We ran r2SCAN on an extra Zr atom in amorphous NbN (relaxed from the largest voids, mean over sites) (remark: a learned potential made the glass) and found that its Bader charge of Zr (at rest) is 1.87 e, its Bader volume of Zr (at rest) is 11.8 Å³, its magnetic moment of Zr (at rest) is 0 μB and its distance from Zr to its nearest atom (at rest) is 2.16 Å.

We ran r2SCAN on the Y_{Al}–Zr_{Al} center in corundum (alumina) (charge +1, atom: Zr with 6 O at 2.00 to 2.12 Å, part of the defect) and found that its Bader charge of Zr (ground state) is 2.64 e.